When the (001) surface of CuHgAuSnTe3S in Cm is calculated with DFT-r2SCAN (remark: on the first side of (001), next to Au), the H2 dissociation barrier starting from the gas-phase molecule at the r2SCAN level is 0.897 eV, the EFS(H2 dissociation, adjacent fragments, r²SCAN) is 0.67 eV and the transition-state (TS) energy for H2 splitting at the r2SCAN level is 0.90 eV.
We ran DFT-r2SCAN on the (10-11) surface of LiMg3Ga8 in P3m1 (remark: on the second side of (10−11), nearest to Ga and Li) and found that its H2 dissociation barrier starting from the gas-phase molecule at the r2SCAN level is 0.705 eV and its transition-state (TS) energy for H2 splitting at the r2SCAN level is 0.71 eV.
We ran DFT-r2SCAN on orthorhombic CuGeAsS (100) in Pmn21 (remark: on (100), nearest to As and Ge) and found that its H2 dissociation barrier starting from the gas-phase molecule at the r2SCAN level is 0.394 eV and its transition-state (TS) energy for H2 splitting at the r2SCAN level is 0.39 eV.
When rhombohedral Bi2SeS2 (0001) in R-3m is calculated with DFT-r2SCAN (remark: on (0001), next to Bi and S), the H2 dissociation barrier starting from the gas-phase molecule at the r2SCAN level is 1.584 eV and the EFS(H2 dissociation, adjacent fragments, r²SCAN) is 1.13 eV.